First-principles data

According to LDA (VWN), Sn2S2SeTe (space group P3m1) (+0.5% uniaxial strain along [1-100]) has a theoretical E_gap of 0.00 eV.
At the BEEF-vdW level, MgLaLuSiO6 (space group R3, rhombohedral) shows a cell volume per atom of 11.1 A^3/atom.
According to GW (G0W0@PBEsol), CrAl (space group Pm-3m) (remark: not the ground state) has a DOS within ~0.2 eV of E_F of 0.515 states/eV per atom and a spin polarization near the Fermi level of -11.63 %.
At the r2SCAN+rVV10 level, KCd2GaSe4 (space group I-4, tetragonal) (remark: doubtful: it includes the strain energy of another functional's geometry) shows a heat of formation of -0.76 eV/atom.